Calculated properties

MgSSeZn (space group R3m)
functional: HSE06@PBE
theoretical minimum direct band gap: 2.801 eV